We ran r²SCAN on HfWN₂ (10-14) (P6₃/mmc) and found that its work function Φ is 3.53 eV.

When Rh₂SnTe (P2₁/m) is calculated with r²SCAN+rVV10, the shear elastic modulus is 58 GPa and the modulus of elasticity is 153 GPa.

When the (112) surface of Tm3Pt2Ga9 (Immm) is calculated with r²SCAN, the surface formation energy is 1.23 J/m^2.

We ran r²SCAN on KSn₂I₄Br (I4/mcm) and found that its ε_elec from r2SCAN is 5.31.

We ran r²SCAN on ScHf₇N₁₀ (P1) and found that its volumetric mass density is 10.41 g/cm3, its energy above the lowest-energy combination of other phases is 58 meV per atom, its cohesive energy is 7.23 eV atom⁻¹ and its D(E_F) is 0.13 per eV per atom.

When GaSi3C3N (P63mc) is calculated with r²SCAN, the volumetric mass density is 4.03 g/cm3 and the cohesive energy is 5.88 eV atom⁻¹.

We ran r²SCAN on the (20-23) surface of Mo5N3 (P63/mmc) and found that its surface formation energy is 2.75 J/m^2.

We ran r²SCAN on V₂WSi (001) (P4₂/mmc) and found that its r2SCAN-calculated energy of nondissociative adsorption of CH₄ is -0.26 eV.

We ran r²SCAN on a (100)-oriented surface of Al₃O₄(OH) (C2) and found that its surface formation energy is 1.91 J/m^2.

We ran r²SCAN on Sm₅ZrN₆ (10-18) (P6₃/mmc) and found that its work function Φ is 2.90 eV.

When Zn3WO6 (I-42m) is calculated with r²SCAN+rVV10, the K_0 is 145 GPa.

We ran r²SCAN+rVV10 on Be₂Se₃ (Cm) (spin-paired calculation) and found that its formation energy from the elements is -0.62 eV atom⁻¹.

We ran HSE on NaPaO₃ (R-3) and found that its calculated band gap is 5.21 eV.

We ran r²SCAN on W4ReAlSi4 (P4/nmm) and found that its average volume per atom is 14.0 Å³ per atom.

We ran r²SCAN on the (110) surface of TaIrGe (F-43m) and found that its surface formation energy is 2.60 J/m^2.

When AgBiS2 (C2/c) is calculated with r²SCAN+rVV10, the volumetric mass density is 7.10 g/cm3, the energy above the lowest-energy combination of other phases is -4 meV per atom and the cohesive energy is 3.30 eV atom⁻¹. In the lab, AgBiS2 (matildite, P-3m1) shows a density of 6.99 g/cm³ (calculated from cell, X-ray).